Computed values

Measurements on NbO2 (I41/a) find a density of 5.9 g/cm³ (X-ray). Measurements on NbO2 (tetragonal, I41/a) find a cohesive energy of 6.9272 eV per atom (0 K).
Q: What does r2SCAN+rVV10 give for niobium oxide (NbO2) (space group #14)?
A: The mass density is 5.94 g/cm3, the decomposition energy (negative if stable) is -44 meV atom⁻¹ and the energy of cohesion is 7.00 eV per atom.

Q: What does r2SCAN give for LuBi2O4Cl (space group #123)?
A: The mass density is 8.72 g/cm3, the decomposition energy (negative if stable) is -66 meV atom⁻¹ and the energy of cohesion is 4.87 eV per atom.

In experiments on NiAsS (P213), the density is 5.9 g/cm³ (gersdorffite, average for mineral).
Task: estimate the r2SCAN result for gersdorffite (NiAsS) (space group #198).
Answer: mass density 6.02 g/cm3, decomposition energy (negative if stable) -21 meV atom⁻¹, energy of cohesion 3.87 eV per atom and total density of states (TDOS) at EF 0.50 per eV per atom

Q: What does PBEsol give for scandium nickel rhodium phosphide (Sc3Ni15Rh5P6) (space group #160)?
A: The mass density is 8.08 g/cm3 and the total density of states (TDOS) at EF is 0.60 per eV per atom.

Task: estimate the r2SCAN+rVV10 result for CsHgSO4 (space group C2/m).
Answer: mass density 5.82 g/cm3, decomposition energy (negative if stable) 21 meV atom⁻¹ and energy of cohesion 3.86 eV per atom

Task: estimate the r2SCAN result for lanthanum titanium tantalum oxide (LaTiTaO6) (space group #149).
Answer: mass density 6.32 g/cm3, decomposition energy (negative if stable) 21 meV atom⁻¹ and energy of cohesion 7.19 eV per atom

Task: estimate the r2SCAN result for ReRhPt intermetallic (space group #107).
Answer: mass density 18.51 g/cm3, decomposition energy (negative if stable) 10 meV atom⁻¹, energy of cohesion 6.33 eV per atom and total density of states (TDOS) at EF 0.66 per eV per atom

Q: What does r2SCAN give for TiTaOs2 intermetallic (space group #225)?
A: The mass density is 16.54 g/cm3, the decomposition energy (negative if stable) is 33 meV atom⁻¹, the energy of cohesion is 7.79 eV per atom and the total density of states (TDOS) at EF is 0.72 per eV per atom.

Q: What does r2SCAN give for titanium hydride (TiH) (space group #225)?
A: The mass density is 4.44 g/cm3, the decomposition energy (negative if stable) is 56 meV atom⁻¹ and the total density of states (TDOS) at EF is 0.78 per eV per atom.

Q: What does r2SCAN+rVV10 give for Bi2O2ClF (space group #11)?
A: The mass density is 8.23 g/cm3, the decomposition energy (negative if stable) is 26 meV atom⁻¹ and the energy of cohesion is 3.90 eV per atom.

In the lab, InVO4 (phase not stated) shows a density of 4.61 g/cm³ (crystalline phase).
Q: What does PBEsol give for indium vanadium oxide (InVO4) (space group #141)?
A: The mass density is 5.21 g/cm3.

Task: estimate the r2SCAN result for Ti3Ta2Mo2Zn intermetallic (space group #123).
Answer: mass density 9.65 g/cm3, decomposition energy (negative if stable) 28 meV atom⁻¹, energy of cohesion 5.48 eV per atom and total density of states (TDOS) at EF 1.27 per eV per atom

When Li2SO4(H2O) (monoclinic, P21) is measured, the density is 2.06 g/cm³ (single crystal, 298 K).
Q: What does PBEsol give for Li2SO4·H2O (space group #1)?
A: The mass density is 2.08 g/cm3.

Q: What does r2SCAN+rVV10 give for Tl2WO3(TeO3) (space group #160)?
A: The mass density is 8.66 g/cm3, the decomposition energy (negative if stable) is 76 meV atom⁻¹ and the energy of cohesion is 4.79 eV per atom.

Task: estimate the PBEsol result for lutetium scandium nickel boride (LuScNi2B8) (space group #38).
Answer: mass density 6.66 g/cm3 and total density of states (TDOS) at EF 0.32 per eV per atom

Q: What does PBEsol give for rhodium aluminum germanide (Rh2AlGe2) (space group #164)?
A: The mass density is 8.13 g/cm3 and the total density of states (TDOS) at EF is 0.21 per eV per atom.

Task: estimate the r2SCAN+rVV10 result for barium platinum antimonide (BaPt2Sb2) (space group #129).
Answer: mass density 10.68 g/cm3, energy of cohesion 4.90 eV per atom and total density of states (TDOS) at EF 0.54 per eV per atom

Q: What does r2SCAN give for niobium nickel silicide (Nb4NiSi) (space group #97)?
A: The mass density is 7.95 g/cm3, the energy of cohesion is 6.28 eV per atom and the total density of states (TDOS) at EF is 0.825 per eV per atom.

In experiments on TeO2 (P41212), the cohesive energy is 3.57 eV per atom (heats of formation). In experiments on TeO2 (paratellurite, P41212), the density is 5.99 g/cm³ (298 K).
Task: estimate the r2SCAN result for TeO2 (space group #14).
Answer: mass density 5.50 g/cm3, decomposition energy (negative if stable) -60 meV atom⁻¹ and energy of cohesion 3.70 eV per atom

In experiments on Li2PbGeS4 (I-42m), the density is 4.244 g/cm³ (tetragonal, 173 K, calculated from X-ray cell).
Task: estimate the r2SCAN result for Li2PbGeS4 (space group #121).
Answer: mass density 4.18 g/cm3, decomposition energy (negative if stable) -14 meV atom⁻¹ and energy of cohesion 3.66 eV per atom

Q: What does r2SCAN+rVV10 give for PbLa2S4 (space group Cc)?
A: The mass density is 6.03 g/cm3, the decomposition energy (negative if stable) is -1 meV atom⁻¹ and the energy of cohesion is 5.42 eV per atom.

Q: What does PBEsol give for dysprosium zirconium sulfide (Dy5ZrS8) (space group #71)?
A: The mass density is 6.12 g/cm3 and the total density of states (TDOS) at EF is 0.34 per eV per atom.

Q: What does r2SCAN give for Ni2Si5P7 (space group C2)?
A: The mass density is 3.25 g/cm3, the decomposition energy (negative if stable) is 12 meV atom⁻¹ and the energy of cohesion is 4.32 eV per atom.

Q: What does r2SCAN give for Li2CaBeN2 (space group P-421m)?
A: The mass density is 2.08 g/cm3 and the energy of cohesion is 3.95 eV per atom.